DFT results

- sphalerite (zinc sulphide): HSE06 computed Eg 3.32 eV; vs experiment: band gap 3.66 eV (zincblende, 300 K, direct)